Compound & Symmetry & Case & Method & Remark & Result \\
\hline
NNb & No. 187 & $\mathrm{H_{i}}$ migration & PBEsol on rescaled r2SCAN geometries & not checked against measurements & classical migration barrier in the [001] direction (no zero-point correction) 1.25 eV; activation energy for migration parallel to [001] including r2SCAN zero-point energy 1.17 eV \\
Al$_2$Cu & No. 140 & $\mathrm{O_{i}}$ migration & r2SCAN+rVV10 on rescaled r2SCAN geometries & not checked against measurements & classical migration barrier in the [001] direction (no zero-point correction) 1.40 eV; activation energy for migration parallel to [001] including r2SCAN zero-point energy 1.38 eV \\
RuO2 & P42/mnm & H migration by the interstitial mechanism & RPBE on rescaled r2SCAN geometries & not checked against measurements; run without spin, though r2SCAN would give the crystal moments & classical migration barrier in the [001] direction (no zero-point correction) 0.87 eV; activation energy for migration parallel to [001] including r2SCAN zero-point energy 0.72 eV \\
NTa & No. 187 & $\mathrm{He_{i}}$ migration & r²SCAN & not checked against measurements & classical migration barrier in the [001] direction (no zero-point correction) 1.07 eV; migration energy E$_m$ along [001] including zero-point energy 1.00 eV \\
Pd$_2$Si & No. 189 & $\mathrm{N_{i}}$ migration & r2SCAN+rVV10 on rescaled r2SCAN geometries & not checked against measurements & classical migration barrier in the [001] direction (no zero-point correction) 1.13 eV; activation energy for migration parallel to [001] including r2SCAN zero-point energy 1.15 eV \\
Ru & P63/mmc & O migration by the interstitial mechanism & r²SCAN & this method missed its lab check on diffusivities; reaching this path from the most stable site may cost more & classical migration barrier in the [001] direction (no zero-point correction) 1.15 eV; migration energy E$_m$ along [001] including zero-point energy 1.12 eV \\
Si$_2$V & No. 180 & $\mathrm{H_{i}}$ migration & RPBE on rescaled r2SCAN geometries & not checked against measurements & classical migration barrier in the [001] direction (no zero-point correction) 0.39 eV; activation energy for migration parallel to [001] including r2SCAN zero-point energy 0.34 eV \\
NV & No. 187 & $\mathrm{H_{i}}$ migration & r²SCAN & not checked against measurements & classical migration barrier in the [001] direction (no zero-point correction) 0.94 eV; migration energy E$_m$ along [001] including zero-point energy 0.83 eV \\
MoC & P-6m2 & H migration by the interstitial mechanism & RPBE on rescaled r2SCAN geometries & not checked against measurements; the barrier along one axis is at rougher settings; one hop wasn't confirmed by a DFT saddle, so a barrier may be higher & classical migration barrier in the [001] direction (no zero-point correction) 0.41 eV; activation energy for migration parallel to [001] including r2SCAN zero-point energy 0.30 eV \\
IrO2 & P42/mnm & F migration by the interstitial mechanism & r²SCAN & not checked against measurements & classical migration barrier in the [001] direction (no zero-point correction) 0.37 eV; migration energy E$_m$ along [001] including zero-point energy 0.34 eV \\